DFT results

Formula	Space group	Theory	Result
YPt3Si	P4mm	r2SCAN meta-GGA	ε2^inter(3 eV) 12; ε2^inter(5 eV) 6.2
monoclinic intermetallic Y2Au6In	C2/m	r2SCAN meta-GGA	ε2^inter(3 eV) 11; ε2^inter(5 eV) 5.8
ZrTi2SnC	P4/mmm	r2SCAN meta-GGA	ε2^inter(3 eV) 17; ε2^inter(5 eV) 11
Co4InSn6	I-42m	r2SCAN meta-GGA	ε2^inter(3 eV) 23; ε2^inter(5 eV) 10
orthorhombic intermetallic Pd2SnBi	Pbcm	r2SCAN meta-GGA	ε2^inter(0.5 eV) 116; ε2^inter(0.75 eV) 78; ε2^inter(1 eV) 49; ε2^inter(1.25 eV) 34; ε2^inter(1.5 eV) 24; ε2^inter(2 eV) 12
orthorhombic palladium copper germanide (PdCu6Ge2)	Immm	r2SCAN meta-GGA	ε2^inter(3 eV) 10; ε2^inter(5 eV) 7.3
Ni6Cu5Ge	Immm	r2SCAN meta-GGA	ε2^inter(3 eV) 11; ε2^inter(5 eV) 6.2
orthorhombic intermetallic YIn2	Imma	r2SCAN meta-GGA	ε2^inter(3 eV) 16; ε2^inter(5 eV) 7.2
tetragonal intermetallic SrNiRhSn2	P4/nmm	r2SCAN meta-GGA	ε2^inter(3 eV) 7.4; ε2^inter(5 eV) 5.9
tetragonal europium scandium arsenide (EuScAs)	I4/mmm	r2SCAN meta-GGA	ε2^inter(0.5 eV) 32; ε2^inter(0.75 eV) 17; ε2^inter(1 eV) 9.5; ε2^inter(1.25 eV) 7.3; ε2^inter(1.5 eV) 6.8; ε2^inter(2 eV) 7.3
rhombohedral intermetallic Sc4MgPd2Zn	R-3m	r2SCAN meta-GGA	ε2^inter(3 eV) 9.0; ε2^inter(5 eV) 7.9
orthorhombic intermetallic Mg3Zn3Ga8	Immm	r2SCAN meta-GGA	ε2^inter(3 eV) 16; ε2^inter(5 eV) 2.7